{"compound": "ScZr₄In", "space_group": "Cmmm", "method": "optPBE-vdW", "atomic volume [Å3/atom]": 23}
{"compound": "ZnAlPSe", "space_group": "R3m", "method": "WC", "atomic volume [Å3/atom]": 21}